DFT results

With LC-ωPBE, we obtain for BaCaOTe (P63mc) a single-crystal elastic constant C33 of 61.82 GPa, a single-crystal elastic constant C44 of 24.62 GPa, a polycrystalline Poisson's ratio ν (Hill average) of 0.314, a vL (polycrystal) of 3.824 km/s, an isotropic aggregate VS of 1.992 km/s and a Debye temperature from elastic constants of 211.8 K. Calculations on Na2YBiO4 (P2/m) (P = 2.5 GPa) with r²SCAN+D3(BJ)-ATM (remark: without LO-TO splitting) yield a highest optical phonon frequency at Γ of 495 cm-1. Calculations on Au10ZnAg (C2/m) with DFT-r2SCAN yield a density of states within about 0.4 eV of the Fermi energy of 0.269 states/eV per atom, a maximum zone-centre phonon frequency ω_max of the modelled cell of 155.7 cm-1 and an alloy formation enthalpy from the Cmmm parent compounds Au5Ag and Au5Zn of -0.445 meV per atom. Calculations on Ti2Ru3IrAl2 (P4/mmm) with PET-OMAD-S (machine-learned potential) yield a single-crystal elastic constant C44 of 96.84 GPa, a polycrystalline Poisson's ratio ν (Hill average) of 0.273, a vL (polycrystal) of 6.071 km/s, an isotropic aggregate VS of 3.391 km/s and a Debye temperature from elastic constants of 470.3 K. Calculations on La3CoSn (Pm-3m) with DFT (LDA) yield an atomic volume of 28.1 Å³/atom. With DFT-r2SCAN, we obtain for Ba2AgCuAl6 (R-3m) a calculated band-gap energy of 0.00 eV. Calculations on alpha-Zn2V2O7 (C2/c) (-1.5% uniaxial strain along [001], other dimensions held) with DFT-r2SCAN (remark: without LO-TO splitting) yield a highest optical phonon frequency at Γ of 984 cm-1. Calculations on strontium aluminum niobate (P4/mmm) with DFT-PBEsol (remark: doubtful) yield a hole effective mass (harmonic mean over directions) of 1.219 m_e.